Calculated properties

Task: estimate the GGA-PBEsol result for a slab model of the (10-10) surface of Al5CuY3 (around 12 Å in thickness, indices relative to the ordered structure's axes).
Answer: computed band gap 0.00 eV

Q: What does GGA-PBEsol give for Pd2FeSeS (Ima2)?
A: The computed band gap is 0.00 eV.